formula  method  remark  thermochemical threshold energy at 0 K [eV]
the gas-phase dissociative electron attachment e⁻ + CoCl2(SMe2) → CoCl(SMe2) + Cl⁻  CCSD(T)//ωB97X-D3(BJ)  not checked against measurements  0.10
gas-phase dissociative ionization e⁻ + Sb(NMe2)3 → Sb(NMe2)2 + NMe2⁺ (rearranged) + 2 e⁻  PBE0-D3(BJ)//ωB97X-D3(BJ)  not checked against measurements  8.09
gas-phase DEA channel WF4(OH) + e⁻ → WF4 + OH⁻  CCSD(T)//ωB97X-D3(BJ)  not checked against measurements  2.12
the gas-phase dissociative ionization e⁻ + SnMe3(NHMe) → SnMe3 + NHMe⁺ (rearranged) + 2 e⁻  CCSD(T)//ωB97X-D3(BJ)  not checked against measurements  9.01